Computed values

r2SCAN gives Mg at the Σ5 (001) twist grain boundary in fcc Cu (one solute atom per 0.64 nm²) (remark: not checked against measurements) an E$_{seg}$^FS (substitutional site in bulk Cu → most stable site on either fracture surface, negative = bound) of -0.81 eV.